Bi2 Mg1 Te4 [R-3m] | phonons at Γ and the response to a field (r²SCAN+rVV10) | total (electronic + ionic) dielectric constant passed to AMSET 48.5 | effective PO phonon energy ħω_PO 18 meV
GeSe2 [Fdd2] | phonons at Γ and the response to a field (r²SCAN) | total (electronic + ionic) dielectric constant passed to AMSET 7.7 | effective PO phonon energy ħω_PO 22 meV